Computed values

scalar-relativistic r²SCAN predicts that a free pair of neutral tin and thallium atoms (state: lowest found, ratio: interaction energy / unscreened nuclear repulsion energy) (remark: not checked against measurements; lacks spin-orbit coupling, which matters here) has a screening function at r = 2 Å of 0.000122, a screening function at r = 2.2 Å of 1.61e-05, a screening function at r = 2.4 Å of -4.86e-05 and a screening function at r = 2.6 Å of -8.34e-05.

scalar-relativistic r²SCAN predicts that an isolated pair of neutral Y and Lu atoms (lowest electronic state found, the interaction energy over the bare nuclei's repulsion) (remark: not checked against measurements) has a screening function at r = 1.4 Å of 0.00134, a screening function at r = 1.5 Å of 0.000940, a screening function at r = 1.6 Å of 0.000657, a screening function at r = 1.8 Å of 0.000314, a screening function at r = 2 Å of 0.000123 and a screening function at r = 2.2 Å of 2.83e-05.

scalar-relativistic r²SCAN gives a free pair of neutral argon and potassium atoms (state: lowest found, ratio: interaction energy / unscreened nuclear repulsion energy) (remark: not checked against measurements) a screening function at r = 1.6 Å of 0.00475, a screening function at r = 1.8 Å of 0.00278, a screening function at r = 2 Å of 0.00156, a screening function at r = 2.2 Å of 0.000846, a screening function at r = 2.4 Å of 0.000452 and a screening function at r = 2.6 Å of 0.000243.

scalar-relativistic r²SCAN gives a free pair of neutral copper and lutetium atoms (state: lowest found, ratio: interaction energy / unscreened nuclear repulsion energy) (remark: not checked against measurements) a screening function at r = 1.4 Å of 0.000903, a screening function at r = 1.5 Å of 0.000585, a screening function at r = 1.6 Å of 0.000366, a screening function at r = 1.8 Å of 0.000104, a screening function at r = 2 Å of -4.81e-05 and a screening function at r = 2.2 Å of -0.000138.

scalar-relativistic r²SCAN predicts that a free pair of neutral silver and hafnium atoms (state: lowest found, ratio: interaction energy / unscreened nuclear repulsion energy) (remark: not checked against measurements; lacks spin-orbit coupling, which matters here) has a screening function at r = 1.8 Å of 0.000210, a screening function at r = 2 Å of 5.93e-05, a screening function at r = 2.2 Å of -2.01e-05 and a screening function at r = 2.4 Å of -6.21e-05.

scalar-relativistic r²SCAN predicts that a free pair of neutral carbon and neon atoms (state: lowest found, ratio: interaction energy / unscreened nuclear repulsion energy) (remark: not checked against measurements) has a screening function at r = 2.2 Å of 0.000126 and a screening function at r = 2.4 Å of 8.11e-06.

scalar-relativistic r²SCAN gives an isolated pair of neutral Pd and La atoms (lowest electronic state found, the interaction energy over the bare nuclei's repulsion) (remark: not checked against measurements; r2SCAN's free La atom has a configuration that isn't the lowest in CCSD(T)) a screening function at r = 1.1 Å of 0.00463, a screening function at r = 1.2 Å of 0.00308, a screening function at r = 1.3 Å of 0.00203, a screening function at r = 1.4 Å of 0.00131, a screening function at r = 1.5 Å of 0.000813 and a screening function at r = 1.6 Å of 0.000465.

scalar-relativistic r²SCAN predicts that a free pair of neutral manganese and iron atoms (state: lowest found, ratio: interaction energy / unscreened nuclear repulsion energy) (remark: not checked against measurements) has a screening function at r = 0.5 Å of 0.0582, a screening function at r = 0.6 Å of 0.0351, a screening function at r = 0.7 Å of 0.0220, a screening function at r = 0.8 Å of 0.0142, a screening function at r = 0.9 Å of 0.00917 and a screening function at r = 1 Å of 0.00579.